First-principles data

With harmonic transition-state theory on r2SCAN+rVV10//rev-vdW-DF2, we obtain for CHC(ads) → C2(ads) + H(ads) on Al-terminated θ-phase CuAl₂(001) (remark: the same calculation in rev-vdW-DF2 missed its lab check on barriers; the surface itself rearranges) a log10(kf/s⁻¹) at 200 °C of 5.5, a log10(kf/s⁻¹) at 300 °C of 6.9, a log10(kf/s⁻¹) at 400 °C of 7.9 and a log₁₀(k_−1/s⁻¹), reverse step, per site with θ = 1 for each reacting adsorbate, T = 300 °C of 9.0.
Calculations on the reaction MoO₂Cl₂* + H* → MoO₂Cl* + HCl* on Mo(110) precovered with 10.7 H per nm² (1.12 nm² cell) with harmonic transition-state theory on r2SCAN+rVV10//rev-vdW-DF2 (remark: the same calculation in rev-vdW-DF2 missed its lab check on clean surfaces' barriers; the layer rearranges into a higher form than its reference, and a lower one may exist; it may split as it lands; only an estimate, as no saddle converged; may be too fast, as any rise to the separated fragments isn't counted) yield a 200 °C forward rate constant per site at unit coverages, log10(k/s⁻¹) of -10.0, a 300 °C forward rate constant per site at unit coverages, log10(k/s⁻¹) of -5.4 and a 400 °C forward rate constant per site at unit coverages, log10(k/s⁻¹) of -2.2.
With harmonic transition-state theory on rev-vdW-DF2, we obtain for CH₃C(C)C(CH₂)(CH₃)O(ads) → CH₃C(C)C(CH)(CH₃)O(ads) + H(ads) on the Ru(0001) surface (remark: this method missed its lab check on barriers) a log10(kf/s⁻¹) at 200 °C of 8.1, a log10(kf/s⁻¹) at 300 °C of 9.0, a log10(kf/s⁻¹) at 400 °C of 9.6 and a log₁₀(k_−1/s⁻¹), reverse step, per site with θ = 1 for each reacting adsorbate, T = 300 °C of 6.9.
Calculations on the reaction Rh(acac)3* → Rh(CH3C(O)CHC(CH2)O)(acac)2* + H* on Rh(111) precovered with 7.6 H per nm² (1.57 nm² cell, acac: acetylacetonate) with harmonic transition-state theory on optB88-vdW//rev-vdW-DF2 (remark: the same calculation in rev-vdW-DF2 missed its lab check on clean surfaces' barriers; may be too fast, as any rise to the separated fragments isn't counted) yield a log10(kf/s⁻¹) at 200 °C of 7.0, a log10(kf/s⁻¹) at 300 °C of 8.1 and a log10(kf/s⁻¹) at 400 °C of 8.8.
With harmonic transition-state theory on optB88-vdW//rev-vdW-DF2, we obtain for BHF(ads) → BF(ads) + H(ads) on the Ir(111) surface (remark: the same calculation in rev-vdW-DF2 missed its lab check on barriers; the saddle is mainly another motion than the bond's breaking) a log10(kf/s⁻¹) at 200 °C of 11.5, a log10(kf/s⁻¹) at 300 °C of 11.6, a log10(kf/s⁻¹) at 400 °C of 11.7 and a log₁₀(k_−1/s⁻¹), reverse step, per site with θ = 1 for each reacting adsorbate, T = 300 °C of 0.7.
Calculations on SiCl₃_ads → SiCl₂_ads + Cl_ads on silicon-terminated Mo₅Si₃(110) with harmonic transition-state theory on RPBE//rev-vdW-DF2 yield a log10(kf/s⁻¹) at 200 °C of 10.9, a log10(kf/s⁻¹) at 300 °C of 11.2, a log10(kf/s⁻¹) at 400 °C of 11.5 and a log₁₀(k_−1/s⁻¹), reverse step, per site with θ = 1 for each reacting adsorbate, T = 300 °C of 4.0.
Calculations on SiBrCl₃* → SiBrCl₂* + Cl* on the Si-terminated C54-TiSi₂(111) surface with harmonic transition-state theory on r2SCAN+rVV10//rev-vdW-DF2 (remark: the same calculation in rev-vdW-DF2 missed its lab check on barriers) yield a log10(kf/s⁻¹) at 200 °C of 5.2, a log10(kf/s⁻¹) at 300 °C of 6.5, a log10(kf/s⁻¹) at 400 °C of 7.4, a log₁₀(k_−1/s⁻¹), reverse step, per site with θ = 1 for each reacting adsorbate, T = 300 °C of 0.5 and a log10 of the reactive sticking coefficient at 300 °C of -6.8.
With harmonic transition-state theory on rev-vdW-DF2, we obtain for the reaction (EtCp)* → cyclo[C(CHCH3)CHCHCHCH]* + H* on Si-terminated CoSi2(111) (remark: this method missed its lab check on barriers; the barrier may be too low, as DFT didn't follow the whole path) a log10(kf/s⁻¹) at 200 °C of 4.2, a log10(kf/s⁻¹) at 300 °C of 5.7, a log10(kf/s⁻¹) at 400 °C of 6.7 and a log₁₀(k_−1/s⁻¹), reverse step, per site with θ = 1 for each reacting adsorbate, T = 300 °C of 4.6.